Computed values

HfTi3Si2Ge2 [Pmmm] by r²SCAN => formation energy -0.46 eV/atom
Na2In3Sn2Pb [Pmmm] by PBE => formation energy -0.10 eV/atom
ordered GaP0.5As0.5 [Pmn2_1] by PBEsol+D3(BJ) => formation energy -0.30 eV/atom
RbAlSiO4 [P6_3] by MACE-MPA-0 (machine-learned potential) => formation energy -2.94 eV/atom
MgHg2SeTe2 [P3m1] by PBE => formation energy -0.43 eV/atom
Bi4Sn [I4/mmm] by PBE => formation energy 0.12 eV/atom
Cu2GaScO4 [P-3m1] by LDA (remark: doubtful: it includes the strain energy of another functional's geometry) => formation energy -2.06 eV/atom
PtPdNi2Ge4 [Pm] by rSCAN (remark: doubtful: it includes the strain energy of another functional's geometry) => formation energy -0.34 eV/atom